Calculations on In2CuSn [Fm-3m] (at 4 GPa) with OFR2 yield a D(E) averaged from about 0.2 eV below to about 0.2 eV above E_F of 0.517 states/eV per atom.

Calculations on RuPd5 [C2/m] (+1.6% uniaxial strain along [100], other dimensions held) with SOGGA yield a D(E) averaged from about 0.2 eV below to about 0.2 eV above E_F of 1.614 states/eV per atom, a strain energy E_s of 4.008 meV/atom and a uniaxial stress (tension positive) of 5.604 GPa.

With r²SCAN, we obtain for NbMoW5 [Cm] (+1.5% biaxial strain in the (001) plane) a D(E) averaged from about 0.2 eV below to about 0.2 eV above E_F of 0.382 states/eV per atom, a strain energy E_s of 10.27 meV/atom and an average in-plane stress (tensile positive) of 7.009 GPa.

Calculations on Cd2SnZnO4 [P2/m] (at 16 GPa) with r²SCAN yield a D(E) averaged from about 0.2 eV below to about 0.2 eV above E_F of 0.066 states/eV per atom.

With r2SCAN-L, we obtain for NbRu2In [Fm-3m] a D(E) averaged from about 0.2 eV below to about 0.2 eV above E_F of 0.105 states/eV per atom.

Calculations on WCoSi [F-43m] with r2SCAN+rVV10 yield a D(E) averaged from about 0.2 eV below to about 0.2 eV above E_F of 1.355 states/eV per atom and an average v_F of 2.358 10⁵ m/s.

Calculations on AgIn8 [I4/mmm] with PBEsol yield a D(E) averaged from about 0.2 eV below to about 0.2 eV above E_F of 0.440 states/eV per atom.

Calculations on Ge2SSe3 [Pm] with LDA yield a D(E) averaged from about 0.2 eV below to about 0.2 eV above E_F of 0.282 states/eV per atom.

Calculations on MoRu4Al3 [P4/mmm] with OFR2 yield a D(E) averaged from about 0.2 eV below to about 0.2 eV above E_F of 0.399 states/eV per atom.

With r²SCAN, we obtain for Ti2NbMoC3 [Cm] a D(E) averaged from about 0.2 eV below to about 0.2 eV above E_F of 0.395 states/eV per atom.

With PBEsol, we obtain for CoPtNi2Si4 [I4mm] (on the lattice of CoPtNi2Al4) a D(E) averaged from about 0.2 eV below to about 0.2 eV above E_F of 0.429 states/eV per atom.

Calculations on WRu2Pt [Amm2] with mBEEF yield a D(E) averaged from about 0.2 eV below to about 0.2 eV above E_F of 0.650 states/eV per atom.

Calculations on CaBiSeS [R3m] with optB86b-vdW yield a D(E) averaged from about 0.2 eV below to about 0.2 eV above E_F of 0.586 states/eV per atom and an average v_F of 4.047 10⁵ m/s.

Calculations on MnNiSb2 [P-3m1] with r2SCAN+SOC (remark: not the ground state) yield a D(E) averaged from about 0.2 eV below to about 0.2 eV above E_F of 0.606 states/eV per atom, a largest single-site spin moment (m_max) of 3.912 μB and a largest magnitude of the atomic orbital moment μ_L of 0.018 μB.

Calculations on Si2CGe [Pmc2_1] with r2SCAN-L yield a D(E) averaged from about 0.2 eV below to about 0.2 eV above E_F of 0.063 states/eV per atom.

Calculations on YCrPt6 [P4/mmm] with HSE06 yield a D(E) averaged from about 0.2 eV below to about 0.2 eV above E_F of 0.603 states/eV per atom, a spin polarization P close to the Fermi level of 38.48 % and a largest single-site spin moment (m_max) of 3.366 μB.

With PBEsol, we obtain for V7Ge [Pm-3] a D(E) averaged from about 0.2 eV below to about 0.2 eV above E_F of 0.925 states/eV per atom, a Voigt–Reuss–Hill shear modulus of 88.89 GPa, a Hill-averaged Young's modulus of 231.9 GPa, a c11 of 312.9 GPa, a c12 of 140.0 GPa and a c44 of 90.57 GPa.

Calculations on NbMo2S3Se3 [P3m1] (+0.5% uniaxial strain along [1-100]) with r2SCAN-L yield a D(E) averaged from about 0.2 eV below to about 0.2 eV above E_F of 0.324 states/eV per atom.

Calculations on ThPb [I4_1/amd] with WC yield a D(E) averaged from about 0.2 eV below to about 0.2 eV above E_F of 1.066 states/eV per atom and an average v_F of 3.715 10⁵ m/s.

Calculations on RuNiCu5Al [Pmm2] (at 2 GPa) with r²SCAN yield a D(E) averaged from about 0.2 eV below to about 0.2 eV above E_F of 0.719 states/eV per atom.

With r²SCAN, we obtain for Nb5W4 [I4/mmm] (-1% biaxial strain in the (001) plane) a D(E) averaged from about 0.2 eV below to about 0.2 eV above E_F of 0.771 states/eV per atom, a strain energy E_s of 4.363 meV/atom and an average in-plane stress (tensile positive) of -3.691 GPa.

With LDA, we obtain for Fe2Si [P-3m1] (+1% biaxial strain in the (0001) plane) a D(E) averaged from about 0.2 eV below to about 0.2 eV above E_F of 0.636 states/eV per atom, a spin polarization P close to the Fermi level of 38.73 %, a largest single-site spin moment (m_max) of 2.394 μB, a magnetocrystalline anisotropy energy E_MCA (positive favors an easy axis) of -0.055 meV/atom, a magneto-crystalline anisotropy energy (MAE) per volume (positive values favour an easy axis) of -0.862 MJ/m³ and a μ_orb of the most magnetic element of 0.012 μB.

With PBEsol, we obtain for V4Ni [Fmmm] a D(E) averaged from about 0.2 eV below to about 0.2 eV above E_F of 1.391 states/eV per atom.

With BEEF-vdW, we obtain for Hf3ScP4 [P3m1] a D(E) averaged from about 0.2 eV below to about 0.2 eV above E_F of 0.330 states/eV per atom.